DFT-r2SCAN run on triclinic Cu2InAlSe3S [P1], at 300 K finished: frequency at which the normalised accumulated lattice thermal conductivity reaches 50% = 29 cm-1, frequency at which the normalised accumulated lattice thermal conductivity reaches 90% = 53 cm-1
r²SCAN+U run on triclinic Zn2V3O8 [P1], at 300 K finished: frequency at which the normalised accumulated lattice thermal conductivity reaches 50% = 54 cm-1, frequency at which the normalised accumulated lattice thermal conductivity reaches 90% = 114 cm-1